crystal	space group	case	theory	remark	result
interstitial H near SiO2 on Si-strained Si0.75Ge0.25(110)	-	Si0.75Ge0.25 side of interface 1, 0.3 Å in, coordinated by 2 Si when charged +1 and by 1 Si when charged -1	HSE	one site in one model; a metastable level; its rebonding leaves an atom further out short of a bond; this method missed its lab check	0/-1 trap level above the valence band edge of amorphous SiO2 4.04 eV; CTL (0/-1) depth below the a-SiO2 CBM 3.44 eV
amorphous InZnO_x (In/Zn = 2/1)	-	O atom (bonded to 3 In and 1 Zn at 1.89 to 2.33 Å), quenched structure 3, no defects	r²SCAN	such values missed their lab check; a learned potential made the glass	¹⁷O C_Q 1.47 MHz; asymmetry parameter η of the electric field gradient tensor 0.84
interstitial H in amorphous Ga-Zn oxide (Ga:Zn = 1:2)	-	156-atom sample no. 3, Fermi level at the conduction band minimum, against ½H2	HISS	a learned potential made the glass; the activation energy is too high, to judge by measurements	combined formation (lowest) and long-range migration energy, E_f + Eb, in the +1 charge state 0.86 eV
amorphous InGaO_x (In/Ga = 1/5)	-	O atom (neighbours Ga at 1.88 Å (which has 4 O), Ga at 1.92 Å (5 O), Ga at 1.92 Å (5 O)), defect-free quenched configuration #4, spectral broadening 1 eV, measured ZnO peak used as the energy calibration standard	r²SCAN with a full core hole	such values missed their lab check; a learned potential made the glass	photon energy at which the O K-edge absorption cross section first reaches 0.25 Mb 532.87 eV; absorption-weighted mean photon energy ⟨E⟩ at the O K edge from 528 to 548 eV 538.96 eV; O K-edge NEXAFS peak position (1st of 3) 534.5 eV; O K-edge photoabsorption peak location (no. 2 of 3) 537.6 eV; position of the 3rd of 3 oxygen K-edge X-ray absorption peaks 541.2 eV
Si–H bond oxidation in SiH3-H by aqueous ClO⁻	-	3 additional explicit water molecules, 1 M etchant, stepwise oxidation	ωB97M-V/C-PCM//B3LYP-D4	this method missed its lab check; no saddle was found, so a constrained structure stands in for it	free energy of the Si–O bond-forming transition state TS1 relative to the isolated reactants at 25 °C 62.8 kJ/mol
TiN	No. 225	Ni substituting for Ti at the cation-centred (111) coherent twin boundary	r²SCAN	not checked against measurements	E_seg at the site nearest the fault plane, negative for binding 0.141 eV; ΔE_seg (most favorable site near the fault, negative = segregation favored) -0.019 eV; change in fault energy per 1% of sites, estimated for a dilute random solid solution 1.3 mJ/m²
amorphous InGaO_x (In/Ga = 3/1)	-	In atom (with a share of the trapped electrons; neighbours O at 2.15, 2.19, 2.23, 2.25 and 2.51 Å; nearest metal Ga at 2.87 Å; 5.15 Å from the defect) at interstitial H (charge -1; as a hydroxyl; nearest metals In at 2.4 Å, In at 2.6 Å, In at 2.8 Å, In at 2.8 Å and In at 3.5 Å)	HSE06 on r²SCAN geometries	such values missed their lab check, which had only other elements; a learned potential made the glass; it may ionize in a larger cell; metals trap two of the electrons, and in HSE06 such forms are almost never as stable as charge +1; includes a lasting rearrangement of the glass	¹¹⁵In NQCC (C_Q) -228 MHz; asymmetry parameter η of the electric field gradient tensor 0.84
Cu	Fm-3m	free-standing 1.24 nm thick (111) film, 6 atomic layers, with 9 Cl atoms/nm² adsorbed in an ordered layer on the top face, 300 K, current along [10-1]	r²SCAN	not checked against measurements; the adsorbed atoms are so close that they probably repel and overlap	ballistic conductance per unit width G/W 16.3 G₀/nm; ballistic Landauer conductance per cross-sectional area G/A 1.02 ×10¹⁵ S/m²; ballistic G/A as a fraction of the bulk value 0.868; (σ/τ)/(σ/τ)_bulk at equal constant τ 0.674; ballistic conductance relative to the clean film along the same crystal direction 0.844
In–N bond cleavage in In(NH2)2(NH3)-NHIn(NH2)2(NH3) (a cluster model of InN) by HCl in aqueous solution	-	3 additional explicit water molecules, 1 M preassociated etchant, incoming ligand binds to the metal first	ωB97M-V/C-PCM//B3LYP-D4	this method missed its lab check; the metal has fewer neighbors than in many solids, so may react far more easily than its film; the metal may hold too few waters; ωB97M-V's barriers on metals are below measured ones; forms with a further bridge, which can be much lower, were left out	Gibbs free energy of activation ΔG‡ at 25 °C for the greatest climb from the reactants or any previously reached minimum 70.2 kJ/mol; per-bond log10 TST rate (rate in s⁻¹) for 1 M preassociated etchant at T = 25 °C 0.5
alpha-Ge	-	Cu on a lattice site (Cu_Ge), at the measured lattice, charge -1, spin 1, about C3v symmetry, nucleus: Ge with 1 Cu at 2.35 Å and 3 Ge at 2.44 to 2.46 Å, 2.35 Å from the atom with the most spin, mean of 3 alike	DD-PBE0 on HSE06 geometries	the ground state is unsure; probably depends on the cell's size; sensitive to the k-mesh; the isotropic part lacks core polarization	isotropic component of the germanium-73 hyperfine tensor -25.0 MHz; ⁷³Ge axial hyperfine parameter b (defined by A∥ = a + 2b) -3.66 MHz
HfO2(-111) (monoclinic, clean surface)	-	N atom (bonded to 2 C and Si) of intact adsorbed SiH(NMe2)3, adsorption density 0.76 nm⁻²	HSE06 ΔSCF on r²SCAN+rVV10 geometries	not checked against measurements	N 1s XPS chemical shift vs. gas-phase SiH[N(CH3)2]3 (N bonded to 2 C and Si) -0.37 eV
polar orthorhombic (Pca21) HfO2 with Si on 6.25% of the cation sites and Sn on 6.25% of the cation sites	-	stress-free, one quasi-random Hf28Si2Sn2O64 cell, uniform polarization reversal with the polar and spacer layers swapping roles	r²SCAN	the same calculation in r2SCAN+rVV10 missed its lab check; the polar phase is strongly distorted; real films switch at far lower fields	intrinsic coercive field from the maximum slope of the switching path, forward 5.5 MV/cm; ideal coercive field from the steepest point of the switching energy profile, backward 5.8 MV/cm